First-principles data

fluorosilicate glass (SiOF) with 7 atomic percent fluorine (model composition Si36F8O68), reaction Si-O + HF → Si-F + H-O of one molecule with one Si-O bond, for the bond with the lowest-energy transition state found; r2SCAN+rVV10 (remark: barely checked against measurements; the glass is a bond-switching model; probably about 0.2 eV too low, to judge by coupled cluster on molecules; the attacked bond doesn't fully break); activation barrier (from the molecule's lowest state beside the bond): 1.01 eV
β-SiC, O substituting for C, defect charge +1, spin moment 1 μB, 1×10²⁰ defects per cm³, phonon-electron scattering not included; PBEsol (partly with r2SCAN force constants) + T-matrix and Boltzmann transport (remark: the same calculation in r2SCAN missed its lab check on dopants that give free carriers; leaves out scattering by the defect's spin or reorientation); mean phonon-defect scattering rate from the mass change alone (2 THz): 0.0015 ns⁻¹; mean phonon-defect scattering rate from the mass change alone (3 THz): 0.0081 ns⁻¹; mean phonon-defect scattering rate from the mass change alone (4 THz): 0.028 ns⁻¹; mean phonon-defect scattering rate from the mass change alone (6 THz): 0.18 ns⁻¹; mean phonon-defect scattering rate from the mass change alone (8 THz): 0.87 ns⁻¹; mean phonon-defect scattering rate from the mass change alone (12 THz): 0.71 ns⁻¹
diamond cubic Si, interstitial O atom adjacent to substitutional Se, charge +2, atom: O with 2 Si at 1.60 to 1.64 Å, part of the defect; HSE06 ΔSCF on r2SCAN geometries (remark: such values missed their lab check; one k-point can split like atoms by about 0.3 eV); core-level O 1s binding-energy shift (relative to interstitial O at charge 0): 1.01 eV
clean W(110), reaction Ru(tmm)(CO)3 → C7H5O3Ru* + H* (by C-H scission; Ru(tmm)(CO)3 = tricarbonyl(trimethylenemethane)ruthenium), 1.13 nm² surface unit cell, gas-phase pressure of 10 Pa; transition-state theory on optB88-vdW//r2SCAN+rVV10 (remark: r2SCAN+rVV10 missed its lab check on sticking probabilities; the adsorbed molecule has a nearly broken bond); Arrhenius activation energy of the reaction from the adsorbed state (250 °C): 0.27 eV; log10 of the rate constant of the reaction from the adsorbed state in s⁻¹ (250 °C): 10.9
low-density amorphous InGaZnO4 (5.24 g/cm³), O atom (bonded to 2 In and 2 Zn at 1.98 to 2.24 Å), quenched, defect-free, sample ID 7; HSE06 on r2SCAN geometries (remark: such values missed their lab check; a learned potential made the glass); quadrupole coupling C_Q of ¹⁷O: 1.95 MHz
clean Cu(100), reaction aniline → NHPh* + H* (by N-H scission), slab cell with a surface area of 1.01 nm²; RPBE//r2SCAN+rVV10 (remark: not checked against measurements); reaction energy (from the separated reactants to the adsorbed products): 1.13 eV
isolated neutral Ba–Hg atom pair, energy: CM frame, scattering: classical, potential: repulsive part, state: lowest found; scalar-relativistic MP2 (remark: not checked against measurements; less sure, as one determinant describes the pair poorly); momentum-transfer cross section (at 1000 eV): 2.34 Å²; momentum-transfer cross section (at 3000 eV): 1.31 Å²
gaseous Ru(CO)(CNMe), name: carbonyl(methyl isocyanide)ruthenium; ωB97M-V without VV10//ωB97X-D3(BJ) (remark: not checked against measurements; a ground state's spin is unsure); mean static electronic polarizability: 14.6 Å³
amorphous phase of In-Ga-Zn-O with 3:2:1 cation stoichiometry, O atom (bonded to 2 In and 2 Ga at 1.89 to 2.37 Å), quenched, defect-free, sample ID 1; HSE06 on r2SCAN geometries (remark: such values missed their lab check; a learned potential made the glass); quadrupole coupling C_Q of ¹⁷O: 3.29 MHz
bare GaP(110) surface, reaction N (adatom) + P (top layer) → N (top layer) + P (adatom) (an adatom's exchange into the top layer), lateral cell area of 1.25 nm²; r2SCAN+rVV10; zero-point correction to the activation barrier (from an intermediate): -0.03 eV; zero-point correction to the reaction energy: -0.03 eV
N vacancy near the interface of Si3N4 deposited on the polar faces of GaN, 6.0 Å into the GaN from interface 2, the N face, (000-1), of GaN against Si3N4, total charge +2, reaction: H in the N vacancy → the vacancy + H on a nearby anion; DFT-HSE06 (remark: one path at one site in one model; the products have a lower arrangement; not checked against measurements); reverse barrier: 0.94 eV; reaction energy (final less initial state): 1.35 eV
amorphous SiO2 surface with an OH density of 4.1 nm⁻², reaction W(CO)6 → W(CO)5* + CO at a full inhibitor layer of (dimethylamino)trimethylsilane (bound by SiMe3(NMe2) + H* → SiC3H9* + C2H7N; 2.8 per nm²), slab cell with a surface area of 1.45 nm²; optB88-vdW//r2SCAN+rVV10 (remark: not checked against measurements; an unconfirmed saddle; one patch of a glass that a learned potential made; the slab has a lower form); transition-state energy (relative to the separated reactants): 1.38 eV; activation barrier (from the adsorbed state): 2.11 eV; shift of the transition-state energy by the inhibitor (inhibited less uninhibited surface, each at its best site): 1.05 eV
amorphous phase of In-Ga-Zn-O with 2:1:3 cation stoichiometry, In atom (bonded to 6 O; 3.57 Å from the defect) at an O vacancy (charge +2; the missing O was bonded to 2 In and 1 Zn; nearest metals Zn at 2.1 Å, In at 2.2 Å, In at 2.3 Å, In at 3.3 Å and Zn at 3.5 Å); LAK on r2SCAN geometries (remark: such values missed their lab check, which had only other elements; a learned potential made the glass); quadrupole coupling C_Q of ¹¹⁵In: 132 MHz
LuAuAl (P-62m), r2SCAN structure; PBEsol + Boltzmann transport with a constant mean free path (remark: the same calculation in r2SCAN missed its lab check; so anisotropic that a polycrystal's value can lie far from the mean); ordinary weak-field Hall coefficient at 295 K (negative if electron-like) (field along a): 1.71 ×10⁻¹⁰ m³/C; ordinary weak-field Hall coefficient at 295 K (negative if electron-like) (field along c): 10.3 ×10⁻¹⁰ m³/C; ordinary weak-field Hall coefficient at 295 K (negative if electron-like) (averaged over directions): 4.58 ×10⁻¹⁰ m³/C
clean Ru(0001), reaction [C5H14NSi]* + HfCl4 → Cl* + [C5H14NSi]HfCl3* at a full inhibitor layer of (dimethylamino)trimethylsilane (bound by SiMe3(NMe2) → SiC5H14N* + ½ H2; 1.9 per nm²), 1.57 nm² surface unit cell, gas-phase pressure of 10 Pa; transition-state theory on optB88-vdW//r2SCAN+rVV10 (remark: not checked against measurements; the product can fall back, so it assumes a further step that takes 1 s; with estimated vibrations); log10 of the net rate per site in s⁻¹, ignoring competing reactions (150 °C): -14.6; log10 of the net rate per site in s⁻¹, ignoring competing reactions (250 °C): -14.3; log10 of the net rate per site in s⁻¹, ignoring competing reactions (350 °C): -14.1
YAl3N4 (Cm), W on Al's site, an ordered alloy, on the 2a site with 4 N neighbours at a mean 1.96 Å; DD-RSH-CAM; emission width at 300 K (hole capture at charge +2): 0.63 eV
Ir (Fm-3m, No. 225), sheared along [001] on (110), cell otherwise free to relax; DFT-r2SCAN (remark: past the first instability in r2SCAN); distance between the Ir-Ir neighbours that the load stretches most (at 14% shear strain): 2.877 Å; distance between the Ir-Ir neighbours that the load stretches most (at 17.5% shear strain): 2.926 Å; distance between the Ir-Ir neighbours that the load stretches most (at 21% shear strain): 2.980 Å; distance between the Ir-Ir neighbours that the load stretches most (at 24.5% shear strain): 3.036 Å; distance between the Ir-Ir neighbours that the load stretches most (at 26.2% shear strain): 3.066 Å; distance between the Ir-Ir neighbours that the load stretches most (at 28% shear strain): 3.100 Å
RuAl (Pm-3m, No. 221), Ar substituting for Ru; DFT-r2SCAN; relaxation volume (216-site supercell): 12.9 Å³; distance from the defect atom to the nearest Al atom: 2.80 Å; Bader charge of the Ar defect atom: -0.27 e
O dangling bond (backed by three Hf) with added H near the interface of amorphous HfO2 on monolayer MoS2, 2.0 Å from interface 1 on the amorphous HfO2 side; r2SCAN+rVV10 (remark: one site in one model; this method missed its lab check); O-H bond length (charge state 0): 0.973 Å; harmonic O-H stretch wavenumber (charge state 0): 3634 cm-1; anharmonic O-H stretch wavenumber (charge state 0): 3445 cm-1; harmonic O-D stretch wavenumber (charge state 0): 2646 cm-1; anharmonic O-D stretch wavenumber (charge state 0): 2545 cm-1
rocksalt MgO, interstitial P atom, [defect] = 1×10²⁰ cm⁻³, q = +3, ignoring scattering from mobile carriers; HSE06 (partly with r2SCAN force constants) + T-matrix and Boltzmann transport (remark: the same calculation in r2SCAN missed its lab check on dopants that give free carriers; the defect's scattering is probably a little low); lattice thermal conductivity at 300 K (with only the defect's force-constant change, as if it had no mass): 31.3 W/(m K)
isolated neutral Ca–Xe atom pair, pair energy minus the sum of the isolated-atom energies, lowest state found; scalar-relativistic PBE0 (remark: not checked against measurements); interaction energy (1.2 Å apart): 96.20 eV; interaction energy (1.3 Å apart): 69.06 eV; interaction energy (1.4 Å apart): 50.45 eV; interaction energy (1.5 Å apart): 36.88 eV; interaction energy (1.6 Å apart): 26.82 eV; interaction energy (1.8 Å apart): 14.34 eV
2H-MoSe2 (P63/mmc) with Br on 6.25% of the Se sites (2.0×10²¹ cm⁻³), bulk layered crystal, periodic array of neutral dopants, at the undoped r2SCAN+rVV10 lattice, no spin-orbit coupling; TASK on r2SCAN+rVV10 geometries (remark: not checked against measurements; its carriers are neither clearly free nor bound; the conduction band edge is ill-defined); shift on doping of the lowest level into which the conduction band edge splits (majority spin): -0.612 eV; spectral weight of the lowest level into which the conduction band edge splits (majority spin): 16 %; shift on doping of the second-lowest level into which the conduction band edge splits (majority spin): -0.194 eV; spectral weight of the second-lowest level into which the conduction band edge splits (majority spin): 48 %; shift on doping of the third-lowest level into which the conduction band edge splits (majority spin): -0.132 eV; spectral weight of the third-lowest level into which the conduction band edge splits (majority spin): 9 %
amorphous indium gallium zinc oxide (In:Ga:Zn = 2:3:1 in atomic ratio) with interstitial oxygen, site whose relaxed geometry at charge 0 is a peroxide anion, cation neighbors In at 2.10 and 2.13 Å for one O, Ga at 1.91 Å and In at 2.33 Å for its partner; DD-PBE0 (remark: a learned potential made the glass; not checked against measurements, and a related check on crystals missed; one site in one model); transition level below conduction band (0/-2): 1.43 eV; transition level above valence band (0/-2): 2.32 eV
sublimation 1/2 Zn2(S2CNEt2)4(s) → ZnC10H20N2S4(g), molecular solid crystallizing in P21/c, primitive cell containing 2 formula units; PBE0-D4//rev-vdW-DF2 (remark: the same calculation in rev-vdW-DF2 missed its lab check on differences between like compounds); static sublimation energy (no vibrations): 147.4 kJ/mol; sublimation enthalpy at 298 K: 143.7 kJ/mol